Simulation summary

formula	space group	system	theory	result
DyScP2	R-3m	partner: Al(111)	r2SCAN+rVV10	adhesion energy per unit area on Al(111) calculated with r2SCAN+rVV10 1.19 J m⁻²; Wad/W_coh with Al(111) (r²SCAN+rVV10) 0.54; interface energy with Al(111) (r2SCAN+rVV10) 0.90 J m⁻²
Th2SnO2	I4/mmm	partner: Al(111), face: (0 0 1)	r2SCAN+rVV10	adhesion energy per unit area on Al(111) calculated with r2SCAN+rVV10 2.66 J m⁻²; Wad/W_coh with Al(111) (r²SCAN+rVV10) 1.22